Simulation summary

PET-OMAD-S (machine-learned potential) predicts that the (010) surface of LaYPt2 (Amm2) (3.8 Å film) has a surface energy of 1.06 J/m2.
DFT-HSE06 predicts that the (101) surface of InGa2Sn (P4/nmm) (12.3 Å film) (remark: doubtful: it includes the strain energy of another functional's geometry) has a surface energy of 0.33 J/m2.
DFT-r2SCAN gives the (010) surface of TiMo2NbC4 (C2/m) (6.1 Å film) a surface energy of 3.00 J/m2.
DFT-PBEsol gives a (10$\bar{1}$0)-oriented surface of LaScNi$_{2}$Ga$_{2}$ (P$\bar{3}$m1) (film thickness 14.7 Å) (remark: doubtful: the cells may differ in a second way, such as a distortion that only some of them made, so their differences needn't come from the stated change) a surface energy of 1.56 J/m2.
DFT-r2SCAN predicts that a (100)-oriented surface of CaNiSiGe$_{2}$ (I4mm) (film thickness 4.2 Å) has a surface energy of 0.92 J/m2.
SCAN predicts that a (100)-oriented surface of Na$_{4}$GaI$_{5}$ (C2/m) (film thickness 6.6 Å) (remark: doubtful: it includes the strain energy of another functional's geometry) has a surface energy of 0.32 J/m2.
DFT-HSE06 predicts that the (10-11) surface of LaYO3 (R-3) (9.8 Å film) has a surface energy of 1.28 J/m2.
WC predicts that a (010)-oriented surface of CoIn$_{2}$ (Fddd) (film thickness 9.4 Å) (remark: doubtful: it includes the strain energy of another functional's geometry) has a surface energy of 1.13 J/m2.
EAM (force field) predicts that a (11$\bar{2}$0)-oriented surface of CoNiCu$_{3}$ (R3m) (film thickness 3.7 Å) has a surface energy of 1.92 J/m2.
DFT-HSE06 gives a (001)-oriented surface of ReAl$_{12}$ (Im$\bar{3}$) (film thickness 11.2 Å) (remark: doubtful: it includes the strain energy of another functional's geometry) a surface energy of 1.35 J/m2.
DFT-PBEsol predicts that a (0001)-oriented surface of Fe$_{3}$Pt (P6$_{3}$/mmc) (film thickness 14.9 Å) has a surface energy of 2.18 J/m2.
MACE-MPA-0 (machine-learned potential) gives a (001)-oriented surface of Hf$_{2}$Zr$_{2}$C$_{3}$ (P$\bar{1}$) (film thickness 16.8 Å) a surface energy of 1.79 J/m2.
PET-OMat-S (machine-learned potential) predicts that the (0001) surface of Ni2Se3 (R-3c) (10.4 Å film) has a surface energy of 0.08 J/m2.
MACE-MPA-0 (machine-learned potential) predicts that a (110)-oriented surface of YB$_{6}$ (Pm$\bar{3}$m) (film thickness 14.4 Å) has a surface energy of 2.13 J/m2.
DFT-PBEsol gives a (11$\bar{2}$0)-oriented surface of IrPd$_{2}$Sn$_{4}$ (R$\bar{3}$m) (film thickness 10.5 Å) a surface energy of 1.13 J/m2.
DFT-PBEsol predicts that a (100)-oriented surface of MnPt$_{7}$Si$_{2}$ (I4/mmm) (film thickness 3.9 Å) (remark: not the ground state) has a surface energy of 2.06 J/m2.
DFT-r2SCAN gives a (010)-oriented surface of MnFe$_{3}$Co$_{2}$ (Cmmm) (film thickness 6.0 Å) (remark: doubtful) a surface energy of 2.71 J/m2.
DFT-HSE06 predicts that a (001)-oriented surface of Y$_{2}$OS$_{2}$ (P2$_{1}$/c) (film thickness 6.7 Å) has a surface energy of 0.78 J/m2.
DFT-HSE06 gives a (100)-oriented surface of Cd$_{4}$ZnTe$_{5}$ (I$\bar{4}$) (film thickness 15.2 Å) a surface energy of 0.49 J/m2.
SevenNet-0 (machine-learned potential) predicts that a (101)-oriented surface of scheelite-type LiBiF$_{4}$ (film thickness 4.8 Å) has a surface energy of 0.48 J/m2.
PET-OMat-S (machine-learned potential) gives a (110)-oriented surface of MnAgAl$_{2}$ (P4/mmm) (film thickness 3.9 Å) a surface energy of 1.29 J/m2.
DFT-HSE06 gives a (100)-oriented surface of Si$_{2}$C (I$\bar{4}$m2) (film thickness 4.9 Å) (remark: doubtful: it includes the strain energy of another functional's geometry) a surface energy of 1.91 J/m2.
DFT-PBEsol predicts that a (11$\bar{2}$0)-oriented surface of LiCl (P6$_{3}$/mmc) (film thickness 10.6 Å) has a surface energy of 0.34 J/m2.
PET-OMat-S (machine-learned potential) predicts that a (110)-oriented surface of PdAl$_{2}$ (Fm$\bar{3}$m) (film thickness 10.4 Å) has a surface energy of 1.14 J/m2.